First-principles data

## non-crystalline Al₂O₃ carrying 7.2 OH per nm² of surface, surface Al atom (bonded to 4 O, and to C of the adsorbate; 1.5 Å below the adsorbate-free surface's top heavy atom) beside reacted AlMe3 (split into C2H6Al (on O) and CH3 (on Al)), coverage 0.90 per nm²
HSE06 ΔSCF on r2SCAN+rVV10 geometries results
remark: its lab check passed, but had no case like this; one small patch, and a learned potential made the glass; the surface is metastable, as it has a lower form; other products may be lower
Al 2p3/2 chemical shift referenced to the substrate's own Al 2p3/2 line: -0.25 eV

## (0001)-oriented β-Si₃N₄ with surface concentrations of 6.0 × 10¹⁴ NH₂/cm² and 6.0 × 10¹⁴ NH/cm², Al atom (bonded to C and 2 Cl, and to N of the surface) of intact adsorbed AlMeCl2, coverage 0.67 per nm²
HSE06 ΔSCF on r2SCAN+rVV10 geometries results
remark: not checked against measurements
core-level Al 2p3/2 binding-energy shift (relative to Al bonded to C and 2 Cl in gaseous AlMeCl2): -3.59 eV

## clean (110)-oriented RuAl surface, surface Al atom (bonded to 6 Ru and 3 Al, and to Ti of the adsorbate; level with the adsorbate-free surface's top heavy atom) beside intact adsorbed Ti(NMe2)4, coverage 1.00 per nm²
RPBE ΔSCF on r2SCAN+rVV10 geometries results
remark: its lab check passed, but had no case like this
Al 2p3/2 chemical shift referenced to the substrate's own Al 2p3/2 line: 0.32 eV

## clean (110)-oriented NiAl surface, surface Al atom (bonded to 6 Ni and 3 Al, and to Cl of the adsorbate; 0.1 Å above the adsorbate-free surface's top heavy atom; one of 4 alike) beside intact adsorbed TiCl4, coverage 1.08 per nm²
PBEsol ΔSCF on r2SCAN+rVV10 geometries results
remark: its lab check passed, but had no case like this
Al 2p3/2 chemical shift referenced to the substrate's own Al 2p3/2 line: 0.40 eV

## clean (10-10)-oriented AlN surface, surface Al atom (bonded to 3 N, and to Ru of the adsorbate; 0.2 Å below the adsorbate-free surface's top heavy atom; one of 2 alike) beside intact adsorbed RuCp2, coverage 1.08 per nm²
PBEsol ΔSCF on r2SCAN+rVV10 geometries results
remark: its lab check passed, but had no case like this; partly dissociated, with a bond stretched by over 18%
Al 2p3/2 chemical shift referenced to the substrate's own Al 2p3/2 line: 0.68 eV

## α-cristobalite SiO2(101) with 4.9 single silanols per nm², Al atom (bonded to 3 H and N, and to O of the surface) of intact adsorbed AlH3(NEtMe2), coverage 0.61 per nm²
PBEsol ΔSCF on r2SCAN+rVV10 geometries results
remark: not checked against measurements
core-level Al 2p3/2 binding-energy shift (relative to Al bonded to 3 H and N in gaseous AlH3(NEtMe2)): 0.07 eV

## clean (111) surface of iridium, Al atom (bonded to 2 C and Cl, and to 3 Ir of the surface) of intact adsorbed AlMe2Cl, coverage 0.98 per nm²
RPBE ΔSCF on r2SCAN+rVV10 geometries results
remark: not checked against measurements; partly dissociated, with a bond stretched by over 18%
Al 2p3/2 core-electron binding energy shift (ΔCEBE) relative to Al attached to 2 C and Cl in an isolated (CH3)2AlCl molecule, once the adsorbate-free surface's work function is added: -2.04 eV

## Si(100)-(2×1), with one H on each dimer atom, Al atom (in AlCl2; bonded to 2 Cl, and to Si of the surface) of the adsorbed product of the step Si-H* + AlCl3 → Si-AlCl2* + HCl, coverage 0.85 per nm²
r2SCAN ΔSCF on r2SCAN+rVV10 geometries results
remark: not checked against measurements; the product may have lower forms
EB(Al 2p3/2) − EB(Al 2p3/2 of Al bonded to 3 Cl in gas-phase AlCl₃): -3.26 eV
Al 2p3/2 binding-energy shift excluding final-state relaxation, relative to Al coordinated to 3 Cl in gaseous AlCl₃: -0.94 eV
Al 2p3/2 final-state shift (screening part only) vs. Al bonded to 3 Cl in AlCl₃(g): -2.32 eV

## TiSi₂(001) (Strukturbericht C54, clean surface), Al atom (bonded to 3 C, and to Si and Ti of the surface) of intact adsorbed AlEt3, coverage 0.64 per nm²
r2SCAN ΔSCF on r2SCAN+rVV10 geometries results
remark: not checked against measurements; the thin slab distorts; the surface is metastable, as it has a lower form
core-level Al 2p3/2 binding-energy shift (relative to Al bonded to 3 C in gaseous AlEt3, after adding the adsorbate-free surface's work function): -2.75 eV
initial-state part of the Al 2p3/2 shift (relative to Al bonded to 3 C in gaseous AlEt3, after adding the adsorbate-free surface's work function): -0.08 eV
final-state (screening) part of the Al 2p3/2 shift (relative to Al bonded to 3 C in gaseous AlEt3, after adding the adsorbate-free surface's work function): -2.67 eV